compound; space group; method; bulk modulus [GPa]
MgCu9Sn2; R-3m; SevenNet-0 (machine-learned potential); 101